Computed values

Compound & Space group & Functional & Result \\
\hline
FeV$_{10}$ & #12 & DFT-r2SCAN & normalized volume derivative of the magnetic moment, (V/M)(dM/dV) 11.8; bulk modulus (K) 148 GPa \\
Rh$_{3}$TaLa$_{2}$Ge$_{4}$ & #115 & DFT-r2SCAN & unscreened intraband plasma energy 3.35 eV; minimum unscreened ħω_p over polarizations 1.97 eV; lowest volume plasmon energy E$_{p}$ 15.70 eV; plasmonic FOM (−Re ε/Im ε) at 633 nm 0.03; solar absorptivity of the opaque material 45 %; luminous transmittance of a 10 nm thick film 30 % \\